Simulation summary

* InGa3PAs3 [Pmm2], neutral P vacancy, 32-atom cell, from the pure elements: HSE06 (remark: doubtful: it includes the strain energy of another functional's geometry) E_form 3.2 eV
* orthorhombic V6IrRh3 [Amm2]: PBEsol D(E) averaged from about 0.4 eV below to about 0.4 eV above E_F 1.024 states/eV per atom, enthalpy of mixing ΔH_mix from the I4/mmm end members V3Rh2 and V3Ir2 -2.457 meV atom⁻¹
* (110) orthorhombic BeCdSe2 surface [Pmc21], 13.5 Å film: PBEsol IP 5.7 eV
* (010) monoclinic ordered Rb0.4Na0.6Br surface [C2/m], 4.5 Å film: r²SCAN computed band gap E_g 4.9 eV
* triclinic Sc2Bi3SbTe9 [P1], Te_Sc⁰ center (site 2 of 2), 30-atom cell, from the pure elements: r2SCAN+D3(BJ)-ATM E_form 4.3 eV
* Mg2Pd3Zn [P4/mmm]: PET-OMat-S (machine-learned potential) lowest optical phonon frequency at Γ (imaginary shown as negative) 80.52 1/cm
* (001) tetragonal Cs2TlVSe4 surface [I-42m], 11.5 Å film: HSE06 average nearest-neighbor distance ⟨d_NN⟩ 2.656 Å, slab thickness d between the centres of the outermost atoms 10.39 Å, shortest interatomic contact 2.231 Å
* trigonal Hf3Ti3GeSi2 [P31m]: r²SCAN lattice parameter along the a axis 7.023 Å, c-axis lattice parameter 3.642 Å
* (101) tetragonal SrNi2Si2 surface [I4/mmm], 3.7 Å film: HSE06 (remark: doubtful) D(E) averaged from about 0.2 eV below to about 0.2 eV above E_F 0.473 states/eV per atom
* tetragonal W3Si4 [I4/mmm], Zn_Si center (10-fold site), 12.5% Zn: rMS-RPBEl D(E) averaged from about 0.4 eV below to about 0.4 eV above E_F 0.291 states/eV per atom
* (110) cubic Sc2RuNi surface [Fm-3m], 8.9 Å film: HSE06 D(E) averaged from about 0.2 eV below to about 0.2 eV above E_F 0.504 states/eV per atom
* (100) tetragonal TiIn3 surface [I4/mmm], 6.2 Å film: r2SCAN+SOC surface formation energy 1.1 J/m^2